At the MS0 level, Ca2SiO4 (calcium orthosilicate) (Fddd, orthorhombic) shows an E_f of -3.23 eV per atom. As measured, Ca2SiO4 (β (larnite), P21/c) has a formation enthalpy of -2255 kJ/mol (298.15 K).
At the hybrid DFT (HSE06) level, Mo2GeSi3 (P4mm, tetragonal) shows a lowest zone-center optical phonon frequency (negative if imaginary) of 170.1 cm-1.
At the DFT (r2SCAN) level, ZrV5W2 (I4/mmm, tetragonal) shows a computed band gap of 0.00 eV.
According to rVV10, CdSn2IBr5 (Cm) has a conduction-band effective mass of 0.46 mₑ.